Simulation summary

HSE06@PBE predicts that a (111)-oriented film of cadmium difluoride (roughly 10 Å in thickness, outermost F sites occupied by Br) has an electron affinity (EA) of 4.8 eV.

DFT-r2SCAN predicts that the (001) surface of TiSi2-type titanium digermanide (thickness t = 4.4 Å) has a work function of 3.9 eV.

SevenNet-0+D3(BJ) (machine-learned potential) predicts that ordered In$_{0.5}$Ga$_{0.5}$S (P6$_3$mc, No. 186) has a G$_{VRH}$ of 14.20 GPa, a VRH-averaged elastic modulus E of 37.33 GPa, a second-order elastic constant C$_{11}$ of 82.78 GPa, a second-order elastic constant C$_{12}$ of 37.14 GPa, a second-order elastic constant C$_{13}$ of 10.24 GPa and a second-order elastic constant C$_{33}$ of 44.96 GPa.

r2SCAN+rVV10 predicts that the (001) surface of epsilon-dititanium nitride (P4$_2$/mnm, No. 136) (thickness t = 7.5 Å) has a density of electronic states g(E) within roughly 0.2 eV on either side of the Fermi level of 0.836 states/eV per atom.